DFT results

crystal & symmetry & theory & density of states within about 0.2 eV of the Fermi energy [states/eV per atom] \\
\hline
BaPt3Si & P4/nmm & WC & 0.243 \\